Calculated properties

Ti$_{3}$Mn$_{3}$IrRh$_{2}$Sn$_{3}$ (space group Imm2); HISS+SOC (remark: doubtful); mean electron mass: 2.31 electron masses